Calculated properties

compound & symmetry & method & result \\
\hline
Zr$_{5}$Ga$_{2}$Sb$_{2}$ & Cmce & DFT-r2SCAN & bare Drude plasma energy 2.31 eV; lowest principal unscreened plasma frequency 2.19 eV; energy of the lowest plasmon mode 16.60 eV; solar absorptance α$_{s}$ (opaque) 50 %; luminous transmittance of a 10 nm thick film 30 %; width of the energy range where the principal components of Re ε differ in sign 0.00 eV \\
MgRh2B2 & Fddd & DFT-r2SCAN & CIELAB lightness L* 75; CIE 1976 a* coordinate 1; yellowness (b*) 2; CIELAB chroma C* 3 \\
Ba$_{2}$Cu$_{2}$VF$_{12}$ & P-1 & r²SCAN+U & spacing between the uppermost valence band and the next one of like spin 0.01 eV \\
Ca$_{2}$Cu$_{3}$Al$_{9}$ & C2/c & DFT-r2SCAN & principal EFG component V$_{zz}$ at the Ca site -0.22 ×10²¹ V/m²; η$_{Q}$(Ca) 0.60; magnitude of the Ca quadrupole coupling constant 0.218 MHz; max. NQR freq. (Ca) 0.045 MHz \\